Calculated properties

A neutral Mn vacancy in MgMnSn4 (Fmmm) (24-atom cell) was studied in r2SCAN+rVV10, where its average DOS within approximately ±0.4 eV of the Fermi level equals 0.477 states/eV per atom, its spin polarisation in the vicinity of the Fermi level equals -3.06 %, its total magnetization of the cell equals 3.096 μB and its maximum atom-resolved spin moment equals 3.679 μB.
PdAuSn8 (P2/c) was studied in GGA-PBEsol, where its average DOS within approximately ±0.4 eV of the Fermi level equals 0.390 states/eV per atom.
Within r²SCAN, a neutral Fe-site vacancy (V_Fe) in TiFeSi (titanium iron silicide) (Pnma) (24 atoms/cell) is found to have an average DOS within approximately ±0.4 eV of the Fermi level of 0.541 states/eV per atom.
Within GGA-PBEsol, Bi substituting for Sn in Au5Sn (R32) (1 in 4) is found to have an average DOS within approximately ±0.4 eV of the Fermi level of 0.296 states/eV per atom.
Al4Zr2C5 (aluminum zirconium carbide) (R-3m) was studied in r2SCAN+SOC, where its average DOS within approximately ±0.4 eV of the Fermi level equals 0.138 states/eV per atom.
Within mBEEF, a Ba-for-La substitution (Ba_La) in intermetallic MgLaYAl (F-43m) (substituted fraction x = 1/8) is found to have an average DOS within approximately ±0.4 eV of the Fermi level of 0.593 states/eV per atom.
Within GGA-PBEsol, Mg2Sc2Ni (Fmmm) is found to have an average DOS within approximately ±0.4 eV of the Fermi level of 0.703 states/eV per atom.
In substituting for Hf in HfTiTe4 (Imma) (1 in 4) was studied in HISS, where its average DOS within approximately ±0.4 eV of the Fermi level equals 0.174 states/eV per atom.
ScHfPt4Si2 (Amm2) was studied in optB88-vdW, where its average DOS within approximately ±0.4 eV of the Fermi level equals 0.337 states/eV per atom.
Within r2SCAN+SOC, intermetallic La4RuCu2Au (Pmm2) is found to have an average DOS within approximately ±0.4 eV of the Fermi level of 0.760 states/eV per atom and a mixing energy relative to La4RuCu3 and La4RuAu3 in the Pmm2 structure of 4.403 meV atom⁻¹.
Within HSE, N substituting for C (site 2 of 2) in Hf4Ti2Al3C3 (C2/c) (1 in 6) is found to have an average DOS within approximately ±0.4 eV of the Fermi level of 0.261 states/eV per atom.
Within r²SCAN, a Cd-for-Al substitution (Cd_Al) (next to 6 Al, 4 Ni and 4 Ru) in intermetallic RuRhNiAl3 (P4mm) (substituted fraction x = 1/12) is found to have an average DOS within approximately ±0.4 eV of the Fermi level of 0.335 states/eV per atom.
Y2CuO4 (yttrium copper oxide) (I4/mmm) was studied in HSE, where its average DOS within approximately ±0.4 eV of the Fermi level equals 0.086 states/eV per atom.
A Ti-for-Hf substitution (Ti_Hf) (site 3 of 5) in Hf5ZrC3N3 (P3m1) (substituted fraction x = 1/15) was studied in mBEEF, where its average DOS within approximately ±0.4 eV of the Fermi level equals 0.215 states/eV per atom.
A Mn-for-Mg substitution (Mn_Mg) (site 3 of 3) in intermetallic Mg5Ag6Al (C2/m) (substituted fraction x = 1/10) was studied in HSE, where its average DOS within approximately ±0.4 eV of the Fermi level equals 0.240 states/eV per atom, its spin polarisation in the vicinity of the Fermi level equals -4.37 %, its total magnetization of the cell equals 4.707 μB and its maximum atom-resolved spin moment equals 4.622 μB.
Within r2SCAN+SOC, a Te-for-S substitution (Te_S) (site 2 of 2) in ordered Hf0.5Zr1.5S3 (C2/m) (substituted fraction x = 1/18) (remark: doubtful: the cells may differ in a second way, such as a distortion that only some of them made, so their differences needn't come from the stated change) is found to have an average DOS within approximately ±0.4 eV of the Fermi level of 0.339 states/eV per atom.